Simulation summary

compound & symmetry & case & functional & remark & highest Γ-point phonon frequency [cm^-1] \\
\hline
Ti3Co2Cu & P4/mmm & +3% biaxial strain in the (001) plane & PET-OMat-S (machine-learned potential) & without LO-TO splitting & 268 \\
rhombohedral La$_2$AsTe & R$\bar{3}$m & (11$\bar{2}$0) in-plane biaxial strain of -1% & LDA & without LO-TO splitting & 190 \\
tetragonal ZrNbSb & I4/mmm & (100) in-plane biaxial strain of +1% & r2SCAN & without LO-TO splitting & 241 \\
monoclinic SrTa$_2$O$_6$ (strontium metatantalate) & C2/m & - & PBEsol & without LO-TO splitting & 843 \\
orthorhombic InGa$_2$AlSb$_4$ & Amm2 & - & PET-OMat-S (machine-learned potential) & without LO-TO splitting & 297 \\
orthorhombic Zn$_2$InNO$_2$ & Cmc2$_1$ & - & PBEsol & without LO-TO splitting & 589 \\
tetragonal ZrVC & I$\bar{4}$2d & - & PET-MAD-S 1.6 (machine-learned potential) & without LO-TO splitting & 675 \\
tetragonal LuAg$_2$ & I4/mmm & - & HSE06 & without LO-TO splitting & 134 \\
trigonal Ga$_5$Sb$_3$N$_6$As$_2$ & P3m1 & - & MACE-MPA-0 (machine-learned potential) & without LO-TO splitting & 531 \\
MnP-type nickel germanide & - & +2% uniaxial deformation along [001] & PBEsol & without LO-TO splitting & 277 \\
tetragonal Ti$_4$Zn & I4/mmm & (100) in-plane biaxial strain of +2.4% & r2SCAN & without LO-TO splitting & 232 \\
tetragonal TiPt$_6$Pd & P4/mmm & (001) in-plane biaxial strain of -2% & EAM (force field) & without LO-TO splitting & 259 \\